Computed values

| Formula | Space group | Method | Result |
|---|---|---|---|
| Cm(CN2)F | Cmcm | r²SCAN | electron effective mass along b 1.2 m₀; electron effective mass along c 1.2 m₀; a-axis electron effective mass 2.4 m₀ |
| Tl3TiSb3S8 | R-3m | r2SCAN+rVV10 | me* (∥ ab) 0.22 m₀; electron effective mass along c 0.19 m₀ |
| CsBC2F8 | P21/m | r²SCAN | effective mass mn* for electrons 22° away from the a axis 0.63 m₀; electron effective mass me* at 7° to [101] 1.4 m₀; electron effective mass along b 1.9 m₀ |
| CsRb2V3F12 | P-1 | r2SCAN+U | electron effective mass me* at 7° to [01−1] 47 m₀ |